Simulation summary

Calculations on an interstitial O atom in rhombohedral bismuth telluride (R-3m, No. 166) with HSE06 yield a distance from the O atom to its nearest neighbour, Te (charge 0) of 2.04 Å and a distance from the O atom to its nearest neighbour, Bi (charge -2) of 2.24 Å.